DFT results

GaMe2Cl adsorbed on bare Cu(111), coverage 1.14 per nm², reacted: split into GaC2H6 (on Cu) and Cl (on Cu), 1 Ga-Cl bond opened by r2SCAN+rVV10 -> shortest Ga-Cu bond length between adsorbate and surface 2.52 Å, shortest Cl-Cu bond length between adsorbate and surface 2.40 Å